Calculated properties

According to ωB97M-V//r2SCAN+rVV10, the etch reaction PbF2(s) + HCOOH(g) → PbF(HCOO)(g) + HF(g) of PbF2 bulk (space group Fm-3m) (remark: only r2SCAN+rVV10 has a lab check's verdict) has an overall reaction energy per atom removed of 2.26 eV.
At the RPBE//rev-vdW-DF2 level, CH3O adsorbed on Ru(0001) precovered with 2.5 acac per nm² (1.59 nm² cell, acac: acetylacetonate) (remark: the same calculation in rev-vdW-DF2 missed its lab check on clean surfaces; the clean surface's cell may differ in width) shows a change in adsorption energy from the clean surface (positive if weaker) of 0.36 eV.
At the level of a mean-field microkinetic model on r2SCAN+rVV10//rev-vdW-DF2 (worse than guessing on published processes), thermal ALD of TiSi2 on Si/Ti-terminated C54-TiSi2(131) (axes a < b < c) from Ti(CH3)Cl3, then SiH2Cl2 (doses: 10 Pa for 2 s then 100 Pa for 10 s, with 5 s purges) (remark: this model missed its lab check; growth from the precursor alone may be false; the model has no sink for the precursor's carbon, so any that stays limits growth; saturation is unsure, as dense layers rebuild the surface; no growth of TiSi2, with solid C favoured; that may be false, as this functional puts deposition too far uphill; the outcome rests on a by-product's vapour pressure, which is very unsure) shows a net Si growth per cycle (200 °C) of 0.00 atoms/nm² and a net Ti growth per cycle (200 °C) of 0.00 atoms/nm².
At the r2SCAN+rVV10 level, a C atom (in C6H18N3V; bonded to 3 H and N; one of 6 alike) of the adsorbed product of the step O-H* + V(NMe2)4 → O-V(NMe2)3* + HNMe2 on OH-terminated α-cristobalite SiO2(101) bearing 4.9 single Si–OH groups per square nanometer (surface concentration Γ = 0.61 nm⁻²) (remark: the product may have lower forms) shows a shortest bond length C-H of 1.09 Å, a longest bond length C-H of 1.10 Å, a bond length C-N of 1.45 Å and a height above the adsorbate-free surface's top heavy atom of 1.9 Å.
At the r2SCAN with HSE06 band edges level, substitutional Nb on the Pb site (Nb_Pb) in tetragonal lead(II) titanate (remark: such peaks were too low in GaN) shows an emission peak if radiative (hole capture at charge +2) of 1.14 eV.
According to r2SCAN on HSE06 geometries, Ga on Hf's site next to La on Zr's site in HfZrO4 (space group Pc) (polar orthorhombic phase, Hf and Zr in alternate (001) planes, charge -1, spin 1/2, about C1 symmetry, nucleus: O with 1 Hf at 2.12 Å, 1 O at 2.13 Å and 2 Zr at 2.15 to 2.19 Å, with the most spin) (remark: this charge is never the stable one; in a test radical the isotropic part was over 25% off the all-electron value) has an isotropic ¹⁷O hyperfine coupling a of -90.0 MHz and an axial ¹⁷O hyperfine coupling b (A∥ = a + 2b) of -79.0 MHz.
At the level of a mean-field microkinetic model on optB88-vdW//rev-vdW-DF2 (worse than guessing on published processes), thermal ALD of RuAl on Al/Ru-terminated RuAl(110) from RuCp2, then Al(CH3CH(CH2)CH3)3 (doses: 10 Pa for 2 s then 100 Pa for 10 s, with 5 s purges) (remark: this model missed its lab check; the model has no sink for the precursor's carbon, so any that stays limits growth; no growth of RuAl, with solid C favoured; that may be false, as this functional puts deposition too far uphill; not yet steady) shows a net Al growth per cycle (400 °C) of 0.054 atoms/nm² and a net Ru growth per cycle (400 °C) of 0.00 atoms/nm².
According to r2SCAN on HSE06 geometries, Mg on B's site next to interstitial H in h-BN (space group P63/mmc) (at the measured lattice, charge +1, spin 1/2, about C1 symmetry, nucleus: N with 2 B at 1.41 to 1.42 Å and 1 Mg at 1.96 Å, 2.69 Å from the atom with the most spin) (remark: in a test radical the isotropic part was over 25% off the all-electron value) has an isotropic ¹⁴N hyperfine coupling a of 33.1 MHz and an axial ¹⁴N hyperfine coupling b (A∥ = a + 2b) of 13.0 MHz.
At the HSE06 hybrid DFT level, the oxygen vacancy with an added nitrogen atom near the interface of monoclinic HfO2(001) deposited on amorphous SiO2 (within monoclinic HfO2, 0.8 Å away from interface no. 2) (remark: one site in one model; this method missed its lab check) shows a transition level above valence band of monoclinic HfO2 (+1/-1) of 2.57 eV.
At the LDA on PBEsol geometries level, W randomly substituted for Ti in titanium(III) nitride (space group Fm-3m) (Ti-site fraction 6%, overall site fraction 2.9/100) shows a density of states at the Fermi level of 0.40 states/(eV atom).
At the r2SCAN with HSE06 band edges level, interstitial Ar in zinc-blende BP (space group F-43m) (remark: the carriers may be the host's own; a lower state may be missing) shows a highest stable charge of 1 e and a lowest stable charge of 0.00 e.
At the HSE06-D3(BJ)//r2SCAN+rVV10 level, the etch step (*Si)Ge(OH)3 + H2O(g) + H2O(g) → *SiH + Ge(OH)4(g) + H2O(g) (H2O breaking the last Ge-Si back bond, with a second H2O as the proton's relay; once the site has reacted with 2 H2O) on (100) surface of Si0.5Ge0.5 in the 2×1 reconstruction with one H at each end of every dimer (Ge site with initial Ge-O bond lengths of 1.78, 1.79 and 1.80 Å and Ge-Si of 2.39 Å, cleavage of the 2.39 Å bond, 1.22 nm² surface cell) (remark: not checked against measurements; may include the relief of strain in an etched pit; one random arrangement of the alloy) shows a reaction energy (from the separated reactants to the separated products) of 0.27 eV, a reaction energy (from the separated reactants to the adsorbed products, before desorption) of -0.68 eV and a desorption energy of both gaseous products of 0.95 eV.